{"formula": "SiC", "sg": "F-43m", "case": "N on C's site at the Si core of the 90° Shockley partial, Burgers vector 1/6⟨112⟩, line along ⟨110⟩, glide plane (111), core structure: glide set, with the double-period reconstruction, one defect per 12.3 Å of line", "xc": "DFT (r2SCAN)", "remark": "this method missed its lab check in Si", "binding energy to the dislocation (positive = attractive) at a Fermi level 0.52 eV above the VBM [eV]": 0.36, "binding energy to the dislocation (positive = attractive) at a Fermi level 1.72 eV above the VBM [eV]": 0.36}
{"formula": "Si", "sg": "#227", "case": "substitutional Ge on the Si site at a perfect screw dislocation, Burgers vector 1/2⟨110⟩, line along ⟨110⟩, core structure: glide set, reconstructed with a double period, one defect per 15.4 Å of line", "xc": "DFT (r2SCAN)", "remark": "this method missed its lab check", "binding energy to the dislocation in charge state 0 (positive = attractive) [eV]": 0.06}
{"formula": "GaAs", "sg": "F-43m", "case": "Be on Ga's site at the As core of the perfect 60° dislocation, Burgers vector 1/2⟨110⟩, line along ⟨110⟩, glide plane (111), core structure: glide set, with a 5/7 ring and a single period, one defect per 16.0 Å of line", "xc": "DFT (r2SCAN)", "remark": "this method missed its lab check in Si; includes the potential of a charged line, which depends on the cell", "binding energy to the dislocation in charge state -1 (positive = attractive) [eV]": 0.06}